Computed values

- InGaSb2 (Pmm2): DFT-PBEsol E$_{form}$ 0.03 eV atom⁻¹
- Cd$_3$HgSe$_2$STe (Cm): AM05 E$_{form}$ -0.44 eV atom⁻¹
- HfTiN2Br2 (P2/m): DFT (LDA) (remark: doubtful: it includes the strain energy of another functional's geometry) E$_{form}$ -1.90 eV atom⁻¹
- LuOsH6 (R-3m): DFT-PBEsol E$_{form}$ -0.17 eV atom⁻¹
- CsLiPtF$_6$ (P312): DFT-r2SCAN E$_{form}$ -2.34 eV atom⁻¹
- CsAuTeSe$_2$ (C2/c): DFT (LDA) (remark: doubtful: it includes the strain energy of another functional's geometry) E$_{form}$ -0.40 eV atom⁻¹
- sodium nitrite (NaNO$_2$) (Amm2): LAK E$_{form}$ -0.91 eV atom⁻¹; vs lab value: NaNO2 (rhombic, Imm2): formation enthalpy = -359 kJ/mol (298 K)
- Ir$_2$CuGa (Fm$\bar{3}$m): DFT-HSE06 E$_{form}$ -0.22 eV atom⁻¹